Calculated properties

* orthorhombic TaAl [Cmmm]: PET-OMAD-S (machine-learned potential) (remark: doubtful) incompressibility 159 GPa
* monoclinic LaSc₂In₂N₅ [C2/m]: DFT-r2SCAN incompressibility 160 GPa
* orthorhombic TaTiN₂ [Cmc2₁]: PET-OMat-S (machine-learned potential) incompressibility 298 GPa
* tetragonal ordered Ba₀.₂₅Sr₀.₇₅S [P4/mmm]: DFT-r2SCAN incompressibility 50 GPa